SbSe2 (Cm)
functional: r²SCAN+rVV10
hole effective mass at 7° from the c axis: 0.26 m₀
m*h,b: 0.46 m₀
hole eff. mass (7° from bc-plane normal): 1.5 m₀

K2NaUBr8 (P2/m)
functional: r²SCAN+U
hole effective mass mh* at 2° to the [10−1] axis: 3.2 m₀
hole effective mass mh* at 6° to the [101] axis: 30 m₀

KNa2H3 (P-3m1)
functional: r²SCAN
valence-band hole effective mass within the ab plane: 2.5 m₀
hole effective mass along the c axis: 2.6 m₀

K2TlCrI6 (R-3)
functional: r²SCAN+U+rVV10
valence-band hole effective mass within the ab plane: 2.1 m₀
hole effective mass along the c axis: 2.0 m₀

lithium beryllium phosphate (LiBePO4) (R3)
functional: r²SCAN
valence-band hole effective mass within the ab plane: 12 m₀
hole effective mass along the c axis: 5.8 m₀

PaP2S6 (P42/m)
functional: r²SCAN+rVV10
valence-band hole effective mass within the ab plane: 6.0 m₀
hole effective mass along the c axis: 6.4 m₀

LiCmO2 (P21/c)
functional: r²SCAN
m*h,b: 6.1 m₀
hole effective mass at 13° from the c axis: 6.1 m₀
hole eff. mass (13° from bc-plane normal): 16 m₀

silica (SiO2) (C2/c)
functional: r²SCAN
hole effective mass along the a axis: 1.7 m₀
m*h,b: 2.6 m₀
hole effective mass mh* normal to the (001) plane: 44 m₀

MgTiN2 (I41/amd)
functional: r²SCAN
valence-band hole effective mass within the ab plane: 0.69 m₀
hole effective mass along the c axis: 0.37 m₀

CsCdNpSe3 (Cmcm)
functional: r²SCAN+rVV10
hole effective mass along the a axis: 0.36 m₀
m*h,b: 23 m₀
hole effective mass along the c axis: 24 m₀

Rb2NaGaBi2 (Ibam)
functional: r²SCAN+rVV10
hole effective mass along the a axis: 0.32 m₀
hole effective mass along the c axis: 1.3 m₀
m*h,b: 22 m₀

Tl3TaSe2S2 (Fmm2)
functional: r²SCAN+rVV10
hole effective mass along the a axis: 0.36 m₀
hole effective mass along the c axis: 0.78 m₀
m*h,b: 1.9 m₀

MgHgBr4 (R-3m)
functional: r²SCAN+rVV10
valence-band hole effective mass within the ab plane: 1.6 m₀

KNb3O8 (Pmmn)
functional: r²SCAN
hole effective mass along the a axis: 3.1 m₀
m*h,b: 8.6 m₀

LaTiSbO6 (P312)
functional: r²SCAN
valence-band hole effective mass within the ab plane: 12 m₀
hole effective mass along the c axis: 4.4 m₀

CsHgAl2I8 (P-3)
functional: r²SCAN+rVV10
valence-band hole effective mass within the ab plane: 2.5 m₀
hole effective mass along the c axis: 7.4 m₀

KAg2HfF8 (P-1)
functional: r²SCAN
hole effective mass mh* at 5° to the [1−11] axis: 17 m₀
hole effective mass mh* at 22° to the [011] axis: 33 m₀

C9H12N4S2 (Fdd2)
functional: r²SCAN+rVV10
hole effective mass along the a axis: 1.5 m₀
hole effective mass along the c axis: 1.6 m₀
m*h,b: 13 m₀

CuMoF6 (P-1)
functional: r²SCAN+U
mh* (20° from b*): 4.5 m₀
hole effective mass mh* at 10° to the [111] axis: 8.9 m₀
hole effective mass mh* at 10° to the [10−1] axis: 11 m₀

Na2V(SO4)F3 (P-1)
functional: r²SCAN+U
mh* along [01−1]: 39 m₀

CsCuTcBr6 (P312)
functional: r²SCAN+rVV10
valence-band hole effective mass within the ab plane: 37 m₀

RbPHSe3 (C2/m)
functional: r²SCAN+rVV10
hole effective mass along the a axis: 0.60 m₀
m*h,b: 0.64 m₀
hole effective mass mh* normal to the (001) plane: 45 m₀

C20H24N2O6 (P-1)
functional: r²SCAN+rVV10
hole effective mass mh* at 10° from [100]: 3.1 m₀
mh* (13° from b*): 8.5 m₀

lanthanum disilicate (La2Si2O7) (C2/m)
functional: r²SCAN
m*h,b: 1.6 m₀
hole effective mass at 25° from the c* axis: 3.5 m₀
hole effective mass mh* at 25° from [100]: 5.4 m₀

RaSrBiAt (R3m)
functional: r²SCAN+rVV10
valence-band hole effective mass within the ab plane: 1.8 m₀
hole effective mass along the c axis: 2.7 m₀

CsKUS3 (C2/c)
functional: r²SCAN+rVV10
hole effective mass at 5° from the c* axis: 7.8 m₀
hole effective mass mh* at 5° from [100]: 11 m₀

InCr(BO3)2 (R-3)
functional: r²SCAN+U
valence-band hole effective mass within the ab plane: 4.1 m₀
hole effective mass along the c axis: 2.6 m₀

Li2YPuS4 (P2/m)
functional: r²SCAN
m*h,b: 0.45 m₀
hole effective mass at 5° from the c axis: 1.9 m₀
hole eff. mass (5° from bc-plane normal): 18 m₀

Bi3O4Cl (P4/mmm)
functional: r²SCAN
valence-band hole effective mass within the ab plane: 2.3 m₀

Ba7B4Se13 (C2/c)
functional: r²SCAN+rVV10
hole effective mass mh* at 2° to the [101] axis: 4.9 m₀
m*h,b: 8.3 m₀
hole effective mass mh* at 2° to the [10−1] axis: 8.8 m₀

K2Mn(PO4)2 (P-3)
functional: r²SCAN+U
valence-band hole effective mass within the ab plane: 14 m₀
hole effective mass along the c axis: 32 m₀

NaZnHf2F11 (C2/m)
functional: r²SCAN
m*h,b: 1.2 m₀